## intermetallic Nb5Ir4Rh (#123), substitutional Pd impurity at the Rh site, substitution level 1/4
DFT-PBEsol results
substitutional energy: 0.13 eV

## Bi1 Se3 Si1 (#148), substitutional Al impurity at the Si site, substitution level 1/6
MACE-MPA-0+D3(BJ) (machine-learned potential) results
substitutional energy: -0.06 eV

## ScHf2Zr4Ti (P4/mmm), Mg substituting for Ti, 1 in 4
DFT-PBEsol results
substitutional energy: -0.08 eV

## wolframite-type gallium tantalate, substitutional H impurity at the O site (next to 2 Ga and 1 Ta), substitution level 1/16
DFT-HSE06 results
remark: doubtful: it includes the strain energy of another functional's geometry
substitutional energy: 5.45 eV